Simulation summary

orthorhombic Ga4N2PAs (Amm2), Sb-for-As substitution (Sb_As), substituted fraction x = 1/6 by PET-MAD-S 1.6 (machine-learned potential) -> substitution energy 1.6 eV
Ag3TeSe3Br (R3m), As substituting for Se, 1 in 12 by PBEsol -> substitution energy 0.9 eV
triclinic AuGaTe2 (P1), I-for-Te substitution (I_Te) (site 1 of 4), substituted fraction x = 1/12 by HSE06+D3(BJ) (remark: doubtful) -> substitution energy 0.1 eV
monoclinic Pb4CdSe2Te3 (Cm), S-for-Se substitution (S_Se) (next to 3 Cd and 3 Pb), substituted fraction x = 1/6 by HSE06 (remark: doubtful: it includes the strain energy of another functional's geometry) -> substitution energy 0.2 eV
Pb4Sn3Se2Te5 (Cm), Sb substituting for Pb (site 4 of 4), 1 in 12 by PET-OMAD-S (machine-learned potential) -> substitution energy 0.7 eV
monoclinic BiSb3Se4Te2 (Cm), Cl-for-Se substitution (Cl_Se) (site 2 of 4), substituted fraction x = 1/12 by optB88-vdW (remark: doubtful: it includes the strain energy of another functional's geometry) -> substitution energy -0.4 eV
tetragonal ZrSnSe4 (I-4), Ga-for-Sn substitution (Ga_Sn), substituted fraction x = 1/5 by r2SCAN+D3(BJ)-ATM -> substitution energy 0.5 eV
tetragonal Y2Sn3Sb (I41/amd), Al-for-Sn substitution (Al_Sn) (12-fold site), substituted fraction x = 1/12 by r2SCAN -> substitution energy 0.6 eV
tetragonal HfNi2Si2 (I4/mmm), Sb-for-Ni substitution (Sb_Ni), substituted fraction x = 1/10 by LDA (remark: doubtful: it includes the strain energy of another functional's geometry) -> substitution energy 4.2 eV
trigonal manganese ditelluride (P-3m1), Ti-for-Mn substitution (Ti_Mn), substituted fraction x = 1/9 by MACE-MPA-0 (machine-learned potential) (remark: doubtful: it includes the strain energy of another functional's geometry) -> substitution energy -1.2 eV
CaHfIr (P4/nmm), Nb substituting for Hf, 1 in 8 by r2SCAN-L (remark: doubtful: it includes the strain energy of another functional's geometry) -> substitution energy 0.8 eV
tetragonal ditungsten boride (I4/mcm), Se-for-B substitution (Se_B), substituted fraction x = 1/8 by LDA -> substitution energy 3.8 eV